With SevenNet-l3i5 (machine-learned potential), we obtain for Cd2Ga2O5 (#160) a G_VRH of 19.29 GPa, a Hill Young's modulus E_H of 55.24 GPa, a C11 of 147.7 GPa, a C12 of 129.6 GPa, a C13 of 105.4 GPa and a C33 of 263.6 GPa. Calculations on WPtAg (#129) (biaxial ε_∥ = +1.2%, (001) plane) with GGA-PBEsol yield a lowest Γ-point phonon frequency excluding acoustic modes (imaginary reported as negative) of 39.03 cm-1. With vdW-DF-cx, we obtain for CaCdSe2 (#123) a volume of 24.5 Å³/atom. Calculations on SrNi3ZnAl (#10) with r²SCAN yield an e-ph coupling constant of 0.294 and a conduction-electron mean free path at 300 K of 7.880 nm.